optB86b-vdW gives trigonal ordered Cd0.25Hg0.25Zn0.5Se in P3m1 (remark: doubtful: the gap is so narrow that the bands may be crossed or inverted) a calculated bandgap energy of 0.03 eV.
SOGGA gives tetragonal La3AuGa2 in P4/mmm a mean density of states in a window of roughly ±0.4 eV centred on EF of 0.781 states/eV per atom.
PBEsol predicts that monoclinic Ba4O3F2 in C2/m has a mean atomic volume of 22.8 A^3/atom.
revPBE0 gives trigonal ordered Hf0.25Zr0.75S0.25Se1.75 in P3m1 a calculated bandgap energy of 1.73 eV.
PBEsol gives trigonal Hf3ScP4 in P3m1 a mean atomic volume of 17.7 A^3/atom.
r2SCAN gives Cu2CdSiSe4 in Pmn21 (+2% uniaxial strain along [010]) a mean atomic volume of 22.6 A^3/atom.
SOGGA gives tetragonal Al2TeSe4 in I4/m (uniaxial strain ∥ [110]: -3%, transverse dimensions constant) an εs of 17.8.
PBEsol predicts that orthorhombic ordered Cs0.5Rb0.5CN in Pmm2 (remark: doubtful: the cell and its end members may not have kept one structure) has a ΔH_mix relative to RbCN (Pmmn) and CsCN (Pmmn) of 8.013 meV atom⁻¹.